Calculated properties

Within optB88-vdW//r2SCAN+rVV10, the reaction GaCl3 → GaCl2* + Cl* at a full inhibitor layer of aniline (bound by aniline → C6H6N* + ½ H2; 4.5 per nm²) on clean TiN(100) surface (1.78 nm² cell) (remark: not checked against measurements; other bonds change too) is found to have a reaction energy with the products still adsorbed, referenced to the separated reactants of -0.36 eV.
MoCl5 adsorbed on a full inhibitor layer of (dimethylamino)trimethylsilane (bound by SiMe3(NMe2) → SiC3H9* + C2H6N*; 1.2 per nm²), less one molecule per cell, on W(110), with half a layer of O in threefold hollows (2×1) (1.70 nm² cell) was studied in r2SCAN+rVV10 (remark: not checked against measurements), where its E_ads of the molecule (negative = bound) equals -3.75 eV.
The reaction [C6H6N]* + Hf(OiPr)4 → OiPr* + [C6H6N]Hf(OiPr)3 (Hf(OiPr)4 = tetraisopropoxohafnium) at a full inhibitor layer of aniline (bound by aniline + OH* → C6H6N* + H2O; 4.2 per nm²) on amorphous HfO2 with 6.7 OH per nm² (1.19 nm² cell) was studied in optB88-vdW//r2SCAN+rVV10 (remark: not checked against measurements; from a constrained structure, not a true saddle; one patch of a glass that a learned potential made), where its ΔE‡ relative to the separated reactants equals 0.33 eV.
Within transition-state theory on r2SCAN+rVV10, the reaction Ru(acac)3 → Ru(acac)2* + acac* (Ru(acac)3 = tris(acetylacetonato)ruthenium) at a full inhibitor layer of bis(dimethylamino)dimethylsilane (bound by SiMe2(NMe2)2 → SiC6H17N2* + ½ H2; 1.9 per nm²) on bare (0001) face of ruthenium (1.57 nm² cell, gas at 10 Pa) (remark: not checked against measurements; a structure isn't fully relaxed; a surface atom is drawn up, over an unknown barrier; from a constrained structure, not a true saddle; the final products' energy is unknown; with estimated vibrations) is found to have a log10 of the site-normalized net reaction rate in s⁻¹ at 150 °C, with competing channels neglected of -60.0, a log10 of the site-normalized net reaction rate in s⁻¹ at 250 °C, with competing channels neglected of -49.9 and a log10 of the site-normalized net reaction rate in s⁻¹ at 350 °C, with competing channels neglected of -43.1.